Compound  Symmetry  Case  Theory  Result
Ti<sub>8</sub>Mo<sub>3</sub>Ge<sub>4</sub>C<sub>9</sub>  R-3m  -  GGA-PBEsol  ρ 6.33 g cm⁻³; energy relative to the most stable decomposition products 80 meV per atom; DOS at the Fermi level 0.29 per eV per atom
LaBiSe  P4/nmm  -  r²SCAN+rVV10  shear elastic modulus 40 GPa; Young's modulus E 99 GPa
CaSc2O4  Fd-3m  -  r2SCAN meta-GGA  bulk modulus K 145 GPa
Ba<sub>2</sub>CaO<sub>2</sub>I<sub>2</sub>  I4/mmm  -  HSEsol  computed lowest direct bandgap 4.49 eV; ρ 5.38 g cm⁻³; energy relative to the most stable decomposition products 83 meV per atom
Ta<sub>7</sub>Ga<sub>2</sub>  I4/mmm  -  r2SCAN meta-GGA  computed electronic band gap 0.00 eV
Be<sub>2</sub>NiMnAl<sub>2</sub>O<sub>8</sub>  P2<sub>1</sub>/m  -  r²SCAN+U  maximum local moment m<sub>max</sub> 2.65 Bohr magnetons; magnetization 0.00 T; E(lowest non-FM order) − E(FM) -16 meV per magnetic atom
Zr<sub>2</sub>CoRu  Fm-3m  -  r2SCAN meta-GGA  bulk modulus K 160 GPa
RbSc<sub>2</sub>Ti<sub>3</sub>N<sub>6</sub>  P-3m1  -  r2SCAN meta-GGA  enthalpy of formation -1.72 eV/atom
Sr<sub>2</sub>La<sub>2</sub>Cu<sub>3</sub>O<sub>10</sub>  I4/mmm  -  r2SCAN meta-GGA  ρ 6.55 g cm⁻³; energy relative to the most stable decomposition products 17 meV per atom; cohesive energy per atom 5.20 eV/atom; DOS at the Fermi level 0.17 per eV per atom
TcB3O8  P212121  -  HSE06 hybrid DFT  computed electronic band gap 3.96 eV
Nb<sub>3</sub>WSe<sub>8</sub>  P6<sub>3</sub>/mmc  -  vdW-DF-cx  volume 20.7 Å³/atom
Ta<sub>3</sub>BeB<sub>5</sub>  Amm2  -  r2SCAN meta-GGA  net magnetic moment μ 0.00 Bohr magnetons per atom
Sn<sub>2</sub>As  R-3m  -  rev-vdW-DF2  net magnetic moment μ 0.00 Bohr magnetons per atom
W<sub>2</sub>Co<sub>3</sub>Ge  P6<sub>3</sub>/mmc  (11-23) face, nonmagnetic calculation  GGA-PBEsol  surface energy per unit area 3.03 J/m2
Sc7PtSb3Te3  R3  (12-32) surface  RPBE  H adsorption energy (RPBE) -0.41 eV
antiperovskite Co<sub>3</sub>InN  -  (1 1 1) face  r2SCAN meta-GGA  surface energy per unit area 1.47 J/m2